[TPSS] Li2TeCl6 (#162), neutral Cl vacancy, 27-atom cell, from the pure elements (remark: doubtful: it includes the strain energy of another functional's geometry): E_form = 1.67 eV
[GGA-PBEsol] RbKNaSb (#216), Sn incorporated on the Sb sublattice, 1 in 8: total magnetization of the cell = 1 μB, maximum local spin moment = 0.406 μB
[sX-LDA] CuAsO2 (P-1), sheet, 3 layers: calculated minimum direct band gap = 2.748 eV
[GGA-PBEsol] ScAg2CoF7 (#74), Ti incorporated on the Sc sublattice, 1 in 4 (remark: not the ground state; doubtful: the moment doesn't fit the electron count, so bands are partly filled on this k-mesh): total magnetization of the cell = 11.26 μB, maximum local spin moment = 2.516 μB